orthorhombic HfTa$_2$AlC$_4$ in Pmmm, No. 47
functional: DFT-LDA
remark: doubtful: it includes the strain energy of another functional's geometry
enthalpy of formation: -0.51 eV/atom

tetragonal Rb$_2$MgCl$_4$ in I4/mmm, No. 139
functional: DFT-LDA
enthalpy of formation: -2.14 eV/atom